clean Si(001) 2×1, neutral Ge atom on Si's site, 2.36 nm² supercell by r2SCAN+rVV10 => mean length of the Ge atom's bonds to the host (in the sixth atomic layer) 2.39 Å, mean length of the Ge atom's bonds to the host (in the ninth atomic layer) 2.39 Å